Computed values

ordered Zr$_{0.5}$Ti$_{0.5}$Pd (110) surface [P4/mmm], 8.7 Å film
functional: SevenNet-l3i5 (machine-learned potential)
surface formation energy: 1.1 J m⁻²

Mn-Cr-Co compound Mn$_{7}$CrCo [Fmm2]
functional: r²SCAN
remark: doubtful: the cell and its end members may not have kept one structure
ΔE$_{mix}$ vs. I4/mmm Mn$_{8}$Co and I4/mmm Cr$_{8}$Co: 24.09 meV/atom

La12PdAuIn4 [P-62m]
functional: r2SCAN+SOC
near-Fermi-level density of states (DOS, window half-width ≈ 0.4 eV): 1.164 states/eV per atom

rock-salt tin monotelluride [Fm-3m], Na at the Sn position (Na$_\text{Sn}$), 1 in 16
functional: LDA
remark: doubtful: it includes the strain energy of another functional's geometry
substitution energy E$_{sub}$: -0.9 eV

strontium platinum gallium germanide SrPt$_{2}$GaGe [P4/nmm]
functional: PBEsol
near-Fermi-level density of states (DOS, window half-width ≈ 0.2 eV): 0.568 states/eV per atom

Hf4Ir3RhCo4Ga4 [P-43m]
functional: PBEsol
formation energy per atom: -0.7 eV atom⁻¹

copper zirconium sulfide Cu$_{2}$ZrS$_{3}$, Se at the S position (Se$_\text{S}$) (next to 2 Cu and 2 Zr) in a sheet, 1 in 18
functional: GAM
electron affinity (EA): 4.6 eV

Ba$_{2}$LaAcO$_{4}$I$_{2}$ [Amm2]
functional: optPBE-vdW
volume per atom: 27 Å^3/atom

PdAs$_{2}$O$_{6}$ (palladium metaarsenate) [P-31m]
functional: r²SCAN
remark: doubtful: two programs disagree under PBEsol
formation energy per atom: -1.1 eV atom⁻¹

Mn$_{2}$Fe$_{2}$Pd$_{5}$PtNi$_{6}$ [Fmmm]
functional: PET-OMat-S (machine-learned potential)
formation energy per atom: -0.1 eV atom⁻¹

La$_{4}$Cu$_{4}$As$_{3}$P [Imm2]
functional: r²SCAN
volume per atom: 21 Å^3/atom

lanthanum gold oxide LaAuO [P4/nmm], Zn at the Au position (Zn$_\text{Au}$), 1 in 16
functional: LDA
remark: doubtful: it includes the strain energy of another functional's geometry
substitution energy E$_{sub}$: 0.3 eV